r²SCAN on HSE06 geometries predicts that a N–As defect pair (N_O–As_Si) in quartz (silicon(IV) oxide) in P3_221, No. 154 (charge +1, spin 1/2, about C1 symmetry, nucleus: O with 2 Si at 1.59 to 1.62 Å, 2.63 Å from the atom with the most spin) (remark: in a test radical the isotropic part was over 25% off the all-electron value) has an isotropic ¹⁷O hyperfine coupling a of -2.18 MHz and an axial ¹⁷O hyperfine coupling b (A∥ = a + 2b) of -1.70 MHz.
HSE06 gives a vacancy of O next to a vacancy of O in HfO2 in Pca21 (charge -1, spin 1/2, on the O site with 4 Hf at a mean 2.18 Å and the O site with 4 Hf at a mean 2.18 Å, about C1 symmetry, nucleus: O with 3 Hf at 2.02 to 2.16 Å, 3.59 Å from the atom with the most spin) (remark: this charge is never the stable one; the electron may be partly the host's own) an isotropic ¹⁷O hyperfine coupling a of -12.3 MHz, an axial ¹⁷O hyperfine coupling b (A∥ = a + 2b) of -2.97 MHz, a quadrupole coupling eQVzz/h of ¹⁷O of 1.92 MHz, a field-gradient asymmetry η of 0.46, a net spin on the atom (in its Voronoi cell) of 0.042 electrons and a net s spin on the atom (in its PAW sphere) of 0.001 electrons.
DD-PBE0 on HSE06 geometries gives a vacancy–C defect pair (v_Al–C_Al) in sapphire (aluminum(III) oxide) (charge +1, spin 3/2, about C1 symmetry, nucleus: O with 4 Al at 1.87 to 2.01 Å, 6.79 Å from the atom with the most spin) (remark: a state with opposed spins is lower; the ground state is unsure) an isotropic ¹⁷O hyperfine coupling a of -9.53 MHz, an axial ¹⁷O hyperfine coupling b (A∥ = a + 2b) of -7.02 MHz, a quadrupole coupling eQVzz/h of ¹⁷O of 3.12 MHz and a net spin on the atom (in its Voronoi cell) of 0.117 electrons.